crystal  space group  case  functional  remark  result
CHf₂N₂Nb₂  Imm2  (100) face, film thickness 6.6 Å  HSE03  -  theoretical energy band gap 0.00 eV
CoPt  I4₁/amd  (110) face, film thickness 9.2 Å  MS-PBEl  -  electronic density of states near the Fermi level (within about 0.2 eV) 0.800 states/eV per atom; spin polarization around the Fermi energy -51.26 %; max. atomic spin moment m_s 2.169 Bohr magnetons
CuHg₂InSe₄  Cm  neutral In vacancy (V_In), 32-atom host supercell, chemical potentials taken from the elemental phases  PBEsol  -  ΔE_f 2.46 eV
Ag2AlGaTe4  P21  -  PET-OMat-S (machine-learned potential)  -  incompressibility 32 GPa
AuCaInMg  -  (110) surface slab, ≈12-Å-thick layer with the outermost In substituted by Zn, indices in the ordered crystal's lattice basis  HSE06  doubtful  electronic density of states near the Fermi level (within about 0.2 eV) 0.484 states/eV per atom
HgZnTe2  P1  -  r²SCAN  -  a-axis lattice constant 4.459 Å; b-axis lattice constant 7.350 Å; lattice parameter c 11.87 Å
quaternary Heusler MnRhCoSn  F-43m  (110) surface, 4.3 Å film  r²SCAN  -  specific surface energy 1.65 J/m²
CZnZr₂  -  (001) surface slab, ≈9-Å-thick layer with the outermost Zn substituted by Li, indices in the ordered crystal's lattice basis  r²SCAN  -  E_vac − E_F 3.49 eV